Si4TeBr6 in I-4 by r²SCAN+rVV10 -> total magnetic moment per atom 0.00 μB per atom
Gd7TiV7SiO32 in Fmm2 by hybrid DFT (HSE06) -> ΔEf -3.06 eV atom⁻¹
Na2SrAl2SiO4(PO4)2 in I41/acd by hybrid DFT (HSE06) -> theoretical minimum vertical gap between the valence and conduction bands 6.99 eV
Ba2Sr2ZrW3O6N6 in C2 by r²SCAN+rVV10 -> total magnetic moment per atom 0.00 μB per atom